DFT results

crystal, symmetry, system, functional, result, measured
CF5NS2, P-1, at 1.5 GPa, HSE06+D3, calculated smallest direct gap 4.738 eV, -
ZnO, R3m, -3% biaxial strain in the (10-10) plane, DFT-PBEsol, calculated smallest direct gap 0.598 eV, "unstrained ZnO (hexagonal, P63mc): band gap = 3.35 eV"
Cd2MgSe3, Immm, -, DFT-r2SCAN, calculated smallest direct gap 0.467 eV, -
Pb3Ti2SnO9, Cm, -1.5% uniaxial strain along [001], HSEsol, calculated smallest direct gap 3.808 eV, -
LiCu3ZrTe4, P-43m, +1.2% shear strain between [001] and [110], DFT-HSE06, calculated smallest direct gap 2.667 eV; median energy of the optical transitions 4.976 eV; energy relative to the unstrained cell 0.148 meV/atom; shear stress 0.188 GPa, -
Ba3As2Sb, P-62m, -3.6% biaxial strain in the (10-10) plane, B1WC, calculated smallest direct gap 1.298 eV, -
Sr2LuInTe4, P2/m, -, HSE12s, calculated smallest direct gap 0.909 eV; median energy of the optical transitions 4.496 eV, -
Cs2AgBiCl6 double perovskite, -, -1.5% biaxial strain in the (001) plane, DSH, calculated smallest direct gap 4.946 eV, -
C4H5IN2O, P-1, -3% biaxial strain in the (010) plane, HISS+SOC, calculated smallest direct gap 5.388 eV, -
Cd2ZnS2Te, P3m1, +0.75% uniaxial strain along [1-100], HSE12s, calculated smallest direct gap 0.558 eV, -
Bi2O2S, Pnnm, +0.5% biaxial strain in the (100) plane, r2SCANh, calculated smallest direct gap 2.174 eV, -
CdSnMg2Te4, I-4, -, AM05, calculated smallest direct gap 1.725 eV, -